We ran r²SCAN+D3(BJ) on a Ge-for-As substitution in hexagonal Rb2NaAs [P63/mmc] (1 in 8) and found that its substitution energy is 2.2 eV. When a Cu-for-Ga substitution (site 1 of 2) in cubic ordered FeGa0.5Al0.5 [Pm-3m] (1 in 8) is calculated with MACE-MPA-0 (machine-learned potential), the substitution energy is 0.6 eV. We ran DFT-HSE06 on a Pt-for-Pd substitution in tetragonal Ca3Pd4Al4 [I-42m] (1 in 12) and found that its substitution energy is -0.6 eV. When a Ge-for-O substitution (4-fold site) in orthorhombic Ca2Ga2O5 [Ima2] (1 in 20) is calculated with SevenNet-0 (machine-learned potential), the substitution energy is 7.3 eV. We ran DFT-PBEsol on Br substituting for Te in Y10In3Te3 [P-62m] (1 in 6) and found that its substitution energy is 0.9 eV. We ran DFT-r2SCAN on a S-for-F substitution (site 3 of 3) in orthorhombic BaSn2F5I [Pmma] (1 in 20) and found that its substitution energy is 4.9 eV. We ran PET-OMAD-S (machine-learned potential) on a Mg-for-Bi substitution in cubic PtPdAuBi [F-43m] (1 in 8) and found that its substitution energy is -1.2 eV. When Ti substituting for Ta (next to 2 Ir and 6 W) in Ta4W3Ir [Pmmm] (1 in 16) is calculated with r²SCAN-L (remark: doubtful: it includes the strain energy of another functional's geometry), the substitution energy is -0.1 eV.